Calculated properties

## AlN in the wurtzite structure with 4.17% C and 4.17% O anion substitution, Al48C2N44O2 supercell, zero stress, monodomain
hybrid DFT (HSE06) results
remark: not checked against measurements
stiffness matrix element C11: 396 GPa
stiffness matrix element C12: 139 GPa
stiffness matrix element C13: 109 GPa
stiffness matrix element C33: 362 GPa
stiffness matrix element C44: 120 GPa

## ZrO2:Y (Pca2₁, 12.5% cation-site substitution, 3.12% of O sites vacant for charge balance), (001) thin film under +2% epitaxial strain, equal biaxial, one Zr28Y4O62 SQS supercell, single-domain, Cartesian 1 along the longest lattice vector of the polar cell, 3 along +P with fluorite as the zero of polarization
DFT (LDA) results
remark: not checked against measurements; a more distorted form of the stress-free polar phase is lower
stiffness matrix element C11: 306 GPa
stiffness matrix element C22: 344 GPa
stiffness matrix element C33: 339 GPa
stiffness matrix element C23: 120 GPa
stiffness matrix element C13: 110 GPa
stiffness matrix element C12: 110 GPa

## polar orthorhombic HfO2 (space group 29) with a cation-site Ce fraction of 12.5%, (001) thin film under 0% epitaxial strain, equal biaxial, one Hf28Ce4O64 SQS supercell, single-domain, Cartesian 1 along the longest lattice vector of the polar cell, 3 along +P with fluorite as the zero of polarization
r2SCAN+rVV10 results
remark: not checked against measurements
stiffness matrix element C11: 375 GPa
stiffness matrix element C22: 397 GPa
stiffness matrix element C33: 389 GPa
stiffness matrix element C23: 139 GPa
stiffness matrix element C13: 122 GPa
stiffness matrix element C12: 152 GPa

## wurtzite-type AlN with magnesium substituted on 16.7% and hafnium on 16.7% of the cation sites, fully relaxed, single Al32Mg8Hf8N48 SQS, single domain
DFT (LDA) results
remark: not checked against measurements
stiffness matrix element C11: 306 GPa
stiffness matrix element C12: 144 GPa
stiffness matrix element C13: 127 GPa
stiffness matrix element C33: 216 GPa
stiffness matrix element C44: 96 GPa

## polar orthorhombic (Pca21) ZrO2 with Ce on 3.12% of the cation sites, stress-free, one quasi-random Zr31CeO64 cell, single domain, axis 1 the long one and 3 along the polarization as counted from fluorite
r2SCAN+rVV10 results
remark: not checked against measurements
stiffness matrix element C11: 371 GPa
stiffness matrix element C22: 385 GPa
stiffness matrix element C33: 371 GPa
stiffness matrix element C23: 127 GPa
stiffness matrix element C13: 111 GPa
stiffness matrix element C12: 147 GPa

## polar orthorhombic (Pca21) HfO2 with Ba on 9.38% of the cation sites and compensating vacancies on 4.69% of the O sites, stress-free, one quasi-random Hf29Ba3O61 cell, single domain, axis 1 the long one and 3 along the polarization as counted from fluorite
r2SCAN+rVV10 results
remark: not checked against measurements; a more distorted form of the stress-free polar phase is lower
stiffness matrix element C11: 323 GPa
stiffness matrix element C22: 311 GPa
stiffness matrix element C33: 308 GPa
stiffness matrix element C23: 101 GPa
stiffness matrix element C13: 99 GPa
stiffness matrix element C12: 122 GPa

## wurtzite ZnO, (0001) film at +1% biaxial strain, single domain
DFT (PBEsol) results
remark: not checked against measurements
stiffness matrix element C11: 200 GPa
stiffness matrix element C12: 119 GPa
stiffness matrix element C13: 105 GPa
stiffness matrix element C33: 198 GPa
stiffness matrix element C44: 38 GPa

## wurtzite Al0.67Sc0.33N alloyed with Y at 8.33% of the cation sites, (0001) layer biaxially strained by -2%, one quasi-random Al28Sc16Y4N48 structure, one polar domain
DFT (PBEsol) results
remark: not checked against measurements
stiffness matrix element C11: 272 GPa
stiffness matrix element C12: 153 GPa
stiffness matrix element C13: 130 GPa
stiffness matrix element C33: 215 GPa
stiffness matrix element C44: 76 GPa

## wurtzite AlN with Zn on 25% of the cation sites and Sn on 25% of the cation sites, stress-free, one quasi-random Al24Zn12Sn12N48 cell, single domain
r2SCAN+rVV10 results
remark: not checked against measurements
stiffness matrix element C11: 308 GPa
stiffness matrix element C12: 125 GPa
stiffness matrix element C13: 100 GPa
stiffness matrix element C33: 319 GPa
stiffness matrix element C44: 82 GPa

## wurtzite GaN with Y on 33.3% of the cation sites, (0001) film at -2% biaxial strain, one quasi-random Ga32Y16N48 cell, single domain
DFT (r2SCAN) results
remark: not checked against measurements
stiffness matrix element C11: 238 GPa
stiffness matrix element C12: 130 GPa
stiffness matrix element C13: 122 GPa
stiffness matrix element C33: 243 GPa
stiffness matrix element C44: 49 GPa

## Pca2_1 Hf0.5Zr0.5O2:(La,Ga) with 6.25% La and 6.25% Ga on the cation sublattice and 3.12% charge-compensating V_O on the O sublattice, cell and ions relaxed to zero stress, single Hf14Zr14La2Ga2O62 SQS cell, single-domain state, 1 along the long axis, 3 along P measured from the fluorite phase
DFT (PBEsol) results
remark: not checked against measurements
stiffness matrix element C11: 324 GPa
stiffness matrix element C22: 327 GPa
stiffness matrix element C33: 341 GPa
stiffness matrix element C23: 120 GPa
stiffness matrix element C13: 111 GPa
stiffness matrix element C12: 131 GPa

## polar orthorhombic (Pca21) HfO2 with Sr on 3.12% of the cation sites and compensating vacancies on 1.56% of the O sites, (111) film at -1% biaxial strain, one quasi-random Hf31SrO63 cell, single domain, axis 1 the long one and 3 along the polarization as counted from fluorite
r2SCAN+rVV10 results
remark: not checked against measurements
stiffness matrix element C11: 415 GPa
stiffness matrix element C22: 396 GPa
stiffness matrix element C33: 388 GPa
stiffness matrix element C23: 130 GPa
stiffness matrix element C13: 127 GPa
stiffness matrix element C12: 163 GPa

## Hf0.5Zr0.5O2:Ba (Pca2₁, 3.12% cation-site substitution, 1.56% of O sites vacant for charge balance), (001) thin film under +1% epitaxial strain, equal biaxial, one Zr16Hf15BaO63 SQS supercell, single-domain, Cartesian 1 along the longest lattice vector of the polar cell, 3 along +P with fluorite as the zero of polarization
r2SCAN+rVV10 results
remark: not checked against measurements
stiffness matrix element C11: 319 GPa
stiffness matrix element C22: 356 GPa
stiffness matrix element C33: 352 GPa
stiffness matrix element C23: 110 GPa
stiffness matrix element C13: 91 GPa
stiffness matrix element C12: 109 GPa

## polar orthorhombic HfO2 (space group 29) with a cation-site Si fraction of 6.25%, (111) thin film under +2% epitaxial strain, equal biaxial, one Hf30Si2O64 SQS supercell, single-domain, Cartesian 1 along the longest lattice vector of the polar cell, 3 along +P with fluorite as the zero of polarization
r2SCAN+rVV10 results
remark: not checked against measurements; the polar phase is strongly distorted
stiffness matrix element C11: 227 GPa
stiffness matrix element C22: 350 GPa
stiffness matrix element C33: 354 GPa
stiffness matrix element C23: 114 GPa
stiffness matrix element C13: 47 GPa
stiffness matrix element C12: 89 GPa

## polar orthorhombic HfO2 (space group 29) with a cation-site Ti fraction of 6.25%, (111) thin film under -1% epitaxial strain, equal biaxial, one Hf30Ti2O64 SQS supercell, single-domain, Cartesian 1 along the longest lattice vector of the polar cell, 3 along +P with fluorite as the zero of polarization
r2SCAN+rVV10 results
remark: not checked against measurements
stiffness matrix element C11: 424 GPa
stiffness matrix element C22: 421 GPa
stiffness matrix element C33: 406 GPa
stiffness matrix element C23: 136 GPa
stiffness matrix element C13: 124 GPa
stiffness matrix element C12: 166 GPa

## wurtzite Al0.75Sc0.25N with Mg on 4.17% of the cation sites and Hf on 4.17% of the cation sites, stress-free, one quasi-random Al32Sc12Hf2Mg2N48 cell, single domain
DFT (r2SCAN) results
remark: not checked against measurements
stiffness matrix element C11: 313 GPa
stiffness matrix element C12: 143 GPa
stiffness matrix element C13: 128 GPa
stiffness matrix element C33: 228 GPa
stiffness matrix element C44: 101 GPa

## Hf0.5Zr0.5O2:La (Pca2₁, 12.5% cation-site substitution, 3.12% of O sites vacant for charge balance), (111) thin film under +2% epitaxial strain, equal biaxial, one Hf14Zr14La4O62 SQS supercell, single-domain, Cartesian 1 along the longest lattice vector of the polar cell, 3 along +P with fluorite as the zero of polarization
DFT (PBEsol) results
remark: not checked against measurements; the polar phase is strongly distorted
stiffness matrix element C11: 237 GPa
stiffness matrix element C22: 312 GPa
stiffness matrix element C33: 327 GPa
stiffness matrix element C23: 106 GPa
stiffness matrix element C13: 84 GPa
stiffness matrix element C12: 81 GPa

## layer-ordered wurtzite AlN with all dopants in every second basal plane (Mg on 12.5% and Zr on 12.5% of all cation sites), Al36Mg6Zr6N48 supercell, zero stress, monodomain
DFT (PBEsol) results
remark: not checked against measurements
stiffness matrix element C11: 304 GPa
stiffness matrix element C12: 131 GPa
stiffness matrix element C13: 115 GPa
stiffness matrix element C33: 261 GPa
stiffness matrix element C44: 88 GPa

## Pca2_1 Hf0.5Zr0.5O2:(Al,Sc) with 6.25% Al and 6.25% Sc on the cation sublattice and 3.12% charge-compensating V_O on the O sublattice, cell and ions relaxed to zero stress, single Hf14Zr14Al2Sc2O62 SQS cell, single-domain state, 1 along the long axis, 3 along P measured from the fluorite phase
r2SCAN+rVV10 results
remark: not checked against measurements; a more distorted form of the stress-free polar phase is lower
stiffness matrix element C11: 329 GPa
stiffness matrix element C22: 382 GPa
stiffness matrix element C33: 368 GPa
stiffness matrix element C23: 123 GPa
stiffness matrix element C13: 94 GPa
stiffness matrix element C12: 132 GPa

## polar orthorhombic (Pca21) Hf0.5Zr0.5O2, (111) thin film under -3% epitaxial strain, equal biaxial, one Hf16Zr16O64 SQS supercell, single-domain, Cartesian 1 along the longest lattice vector of the polar cell, 3 along +P with fluorite as the zero of polarization
r2SCAN+rVV10 results
remark: not checked against measurements
stiffness matrix element C11: 463 GPa
stiffness matrix element C22: 425 GPa
stiffness matrix element C33: 386 GPa
stiffness matrix element C23: 142 GPa
stiffness matrix element C13: 148 GPa
stiffness matrix element C12: 199 GPa

## polar orthorhombic HfO2 (space group 29) with a cation-site Sn fraction of 6.25%, (111) thin film under +2% epitaxial strain, equal biaxial, one Hf30Sn2O64 SQS supercell, single-domain, Cartesian 1 along the longest lattice vector of the polar cell, 3 along +P with fluorite as the zero of polarization
DFT (PBEsol) results
remark: not checked against measurements
stiffness matrix element C11: 251 GPa
stiffness matrix element C22: 365 GPa
stiffness matrix element C33: 361 GPa
stiffness matrix element C23: 106 GPa
stiffness matrix element C13: 57 GPa
stiffness matrix element C12: 88 GPa

## ZrO2:Er (Pca2₁, 12.5% cation-site substitution, 3.12% of O sites vacant for charge balance), cell and ions relaxed to zero stress, single Zr28Er4O62 SQS cell, single-domain state, 1 along the long axis, 3 along P measured from the fluorite phase
DFT (r2SCAN) results
remark: not checked against measurements; a more distorted form of the stress-free polar phase is lower
stiffness matrix element C11: 332 GPa
stiffness matrix element C22: 362 GPa
stiffness matrix element C33: 374 GPa
stiffness matrix element C23: 129 GPa
stiffness matrix element C13: 111 GPa
stiffness matrix element C12: 137 GPa

## Hf0.5Zr0.5O2:Gd (Pca2₁, 12.5% cation-site substitution, 3.12% of O sites vacant for charge balance), cell and ions relaxed to zero stress, single Hf14Zr14Gd4O62 SQS cell, single-domain state, 1 along the long axis, 3 along P measured from the fluorite phase
DFT (r2SCAN) results
remark: not checked against measurements
stiffness matrix element C11: 315 GPa
stiffness matrix element C22: 371 GPa
stiffness matrix element C33: 375 GPa
stiffness matrix element C23: 129 GPa
stiffness matrix element C13: 108 GPa
stiffness matrix element C12: 136 GPa

## wurtzite-type GaN with zinc substituted on 12.5% and tin on 12.5% of the cation sites, fully relaxed, single Ga36Zn6Sn6N48 SQS, single domain
DFT (PBEsol) results
remark: not checked against measurements; the gap is narrow, which makes responses unsure
stiffness matrix element C11: 309 GPa
stiffness matrix element C12: 123 GPa
stiffness matrix element C13: 92 GPa
stiffness matrix element C33: 333 GPa
stiffness matrix element C44: 79 GPa

## Al,Nb-codoped polar orthorhombic HfO2 (Pca2₁) with 6.25% Al and 6.25% Nb on the cation sites, (001) thin film under 0% epitaxial strain, equal biaxial, one Hf28Al2Nb2O64 SQS supercell, single-domain, Cartesian 1 along the longest lattice vector of the polar cell, 3 along +P with fluorite as the zero of polarization
r2SCAN+rVV10 results
remark: not checked against measurements
stiffness matrix element C11: 348 GPa
stiffness matrix element C22: 402 GPa
stiffness matrix element C33: 404 GPa
stiffness matrix element C23: 133 GPa
stiffness matrix element C13: 100 GPa
stiffness matrix element C12: 130 GPa

## Hf-doped wurtzite Al0.75Sc0.25N with Hf on 6.25% of cation sites and charge-compensating vacancies on 2.08% of cation sites, (0001) layer biaxially strained by -1%, one quasi-random Al32Sc12Hf3N48 structure, one polar domain
r2SCAN+rVV10 results
remark: not checked against measurements
stiffness matrix element C11: 314 GPa
stiffness matrix element C12: 162 GPa
stiffness matrix element C13: 129 GPa
stiffness matrix element C33: 233 GPa
stiffness matrix element C44: 100 GPa

## wurtzite AlN with B on 25% of the cation sites, with the dopants filling whole columns along c, stress-free, Al36B12N48 cell, single domain
hybrid DFT (HSE06) results
remark: not checked against measurements
stiffness matrix element C11: 461 GPa
stiffness matrix element C12: 158 GPa
stiffness matrix element C13: 132 GPa
stiffness matrix element C33: 391 GPa
stiffness matrix element C44: 148 GPa

## ZrO2:Cr (Pca2₁, 6.25% cation-site substitution, 1.56% of O sites vacant for charge balance), cell and ions relaxed to zero stress, single Zr30Cr2O63 SQS cell, single-domain state, 1 along the long axis, 3 along P measured from the fluorite phase
r2SCAN+rVV10 results
remark: not checked against measurements
stiffness matrix element C11: 345 GPa
stiffness matrix element C22: 376 GPa
stiffness matrix element C33: 358 GPa
stiffness matrix element C23: 125 GPa
stiffness matrix element C13: 106 GPa
stiffness matrix element C12: 140 GPa

## Pca2₁ ZrO2 with 6.25% Sc on cation sites and 3.12% F on anion sites, cell and ions relaxed to zero stress, single Zr30Sc2O62F2 SQS cell, single-domain state, 1 along the long axis, 3 along P measured from the fluorite phase
DFT (PBEsol) results
remark: not checked against measurements
stiffness matrix element C11: 358 GPa
stiffness matrix element C22: 367 GPa
stiffness matrix element C33: 361 GPa
stiffness matrix element C23: 124 GPa
stiffness matrix element C13: 108 GPa
stiffness matrix element C12: 141 GPa

## polar orthorhombic (Pca21) HfO2 with Eu on 6.25% of the cation sites and compensating vacancies on 1.56% of the O sites, stress-free, one quasi-random Hf30Eu2O63 cell, single domain, axis 1 the long one and 3 along the polarization as counted from fluorite
r2SCAN+rVV10 results
remark: not checked against measurements
stiffness matrix element C11: 382 GPa
stiffness matrix element C22: 390 GPa
stiffness matrix element C33: 384 GPa
stiffness matrix element C23: 128 GPa
stiffness matrix element C13: 116 GPa
stiffness matrix element C12: 150 GPa

## wurtzite GaN with Mg on 8.33% of the cation sites and Si on 8.33% of the cation sites, (0001) film at -2% biaxial strain, one quasi-random Ga40Mg4Si4N48 cell, single domain
DFT (r2SCAN) results
remark: not checked against measurements
stiffness matrix element C11: 385 GPa
stiffness matrix element C12: 159 GPa
stiffness matrix element C13: 102 GPa
stiffness matrix element C33: 419 GPa
stiffness matrix element C44: 91 GPa

## wurtzite-type AlN with calcium substituted on 16.7% and titanium on 16.7% of the cation sites, (0001) layer biaxially strained by +3%, one quasi-random Al32Ca8Ti8N48 structure, one polar domain
DFT (r2SCAN) results
remark: not checked against measurements
stiffness matrix element C11: 255 GPa
stiffness matrix element C12: 105 GPa
stiffness matrix element C13: 104 GPa
stiffness matrix element C33: 188 GPa
stiffness matrix element C44: 99 GPa